Computed values

PET-MAD-S 1.6+D3(BJ) (machine-learned potential) predicts that InYN<sub>2</sub> (space group R-3m, no. 166) (P = 3 GPa) has a V/N of 13 Å³ per atom. GGA-PBE predicts that Sr2TiHfO6 (space group P4/mmm) has a crystallographic density D<sub>x</sub> of 6.209 g/cm³, a mean nearest-neighbour distance of 2.164 Å, a cell parameter a of 5.714 Å and a unit-cell parameter c of 4.076 Å.